DFT results

compound  symmetry  case  functional  result
RbN3  P4/mmm, no. 123  on the lattice of KN3  MS1  calculated smallest direct gap 4.281 eV
CaCu2Al  P63/mmc  -  r²SCAN  phonon-limited resistivity at 300 K 6.6 μΩ cm